First-principles data

[mTASK] CdPb4S4Se (R3m, No. 160), +2.25% uniaxial strain parallel to [11-20]: hole mass (harmonic mean over directions) = 0.273 m_e